1. Ga3Nb2Zr3B(0001) slab (space group P6_3/mcm): r²SCAN surface energy 2.1 J/m²
2. NiZnSb2F16(001) slab (space group P2_1/c): r²SCAN+rVV10 semilocal electron affinity 9.44 eV, semilocal ionisation energy 11.15 eV
3. AlSb(110) slab (space group F-43m): HSE06, with the vacuum from r²SCAN+rVV10 ionisation energy by HSE06 5.21 eV, electron affinity by HSE06 3.45 eV [expt.: ionisation energy = 5.22 eV (single crystal, (110) face, 2e+17 carriers per cm³, 300 K, p-type, photoemission threshold), electron affinity = 3.65 eV (single crystal, (110) face, photoelectric threshold minus gap)]
4. BeCaSi (space group P6_3/mmc): GGA-PBE energy of formation -0.3 eV per atom
5. Ir(111) (ε = −2%, T = 300 °C): RPBE d-band centre -2.32 eV, lowest exchange energy with the second layer 0.00 eV
6. LaOI (space group P4/nmm): r²SCAN+rVV10 net moment 0.0 μB per atom
7. CuScO2, doped with 10^20.7 cm⁻³ Mg, grown at 1100 °C with anion share 0.75 and copper share 1: VASP (PBEsol with hybrid band edges) (remark: in holes, at the solubility limit) log10 of the doping limit per cm³ 18.75
8. GaSb grown at 700 °C with anion share 0.8, incorporating 10% GaAs and 10^18.6 zinc atoms per cm³: VASP (PBEsol with hybrid band edges) log10 of the holes per cm³ 18.61, log10 of the compensating charge per cm³ 15.62, supersaturation -0.822 eV
9. PdSc3O (space group Pm-3m): r²SCAN energy of formation -1.6 eV per atom
10. MgBa3S3Cl2 (space group Pnma): r²SCAN+rVV10 density 3.94 g/cm³, energy above competing phases 79 meV/atom, cohesive energy 4.66 eV/atom
11. 3R-CuYO2: r²SCAN+rVV10 net moment 0.0 μB per atom
12. ErCuSb2 (space group P4/nmm): r²SCAN volume 22 Å³ per atom
13. PtLaSi(112) slab (space group I4_1md): RPBE adsorption energy of N by RPBE -1.13 eV
14. MoS2: monolayer MoS2 with 3 O and 1 Si added, structure 0bc6d3: our DFT code (PBEsol) energy from the start 0.13 eV
15. AlRbP2O6F2 (space group P-3m1): r²SCAN electronic permittivity by r2SCAN 2.20
16. CdTe grown at 620 °C with anion share 1, incorporating 50% ZnTe and 10^17.25 lithium atoms per cm³: our DFT code (r²SCAN) log10 of the holes per cm³ 18.27, acceptor level 0.0472 eV, log10 of the compensating charge per cm³ 12.73, supersaturation -0.831 eV